ordered CdAl2Se2.5S1.5 in Cm / PET-MAD-S 1.6 (machine-learned potential) / bulk modulus B0 78 GPa